At the HSE06 + spin-orbit coupling level, conduction electrons in CaTi2O4-type magnesium aluminum oxide shows a Seebeck coefficient at 600 K (doping 1e+18 per cm³) of -457 μV/K, a Seebeck coefficient at 600 K (doping 1e+19 per cm³) of -262 μV/K and a Seebeck coefficient at 600 K (doping 1e+20 per cm³) of -99 μV/K.
According to HSE06 + spin-orbit coupling, conduction electrons in caesium hexafluorosilicate in Fm-3m, no. 225 has a Seebeck coefficient at 600 K (doping 1e+18 per cm³) of -499 μV/K, a Seebeck coefficient at 600 K (doping 1e+19 per cm³) of -303 μV/K and a Seebeck coefficient at 600 K (doping 1e+20 per cm³) of -128 μV/K.
At the r2SCAN + spin-orbit coupling level, valence-band holes in C2H5KN3O3PS2 in P-1, no. 2 (remark: The holes are so heavy that they may hop rather than move in bands, which the calculation assumes) shows a Seebeck coefficient at 600 K (doping 1e+18 per cm³) of 747 μV/K, a Seebeck coefficient at 600 K (doping 1e+19 per cm³) of 549 μV/K, a Seebeck coefficient at 600 K (doping 1e+20 per cm³) of 350 μV/K and a Seebeck coefficient at 600 K (doping 1e+21 per cm³) of 146 μV/K.
At the HSE06 + spin-orbit coupling level, conduction electrons in HgSnSe in P3m1, no. 156 shows a Seebeck coefficient at 600 K (doping 1e+18 per cm³) of -27 μV/K, a Seebeck coefficient at 600 K (doping 1e+19 per cm³) of -28 μV/K, a Seebeck coefficient at 600 K (doping 1e+20 per cm³) of -39 μV/K and a Seebeck coefficient at 600 K (doping 1e+21 per cm³) of -62 μV/K.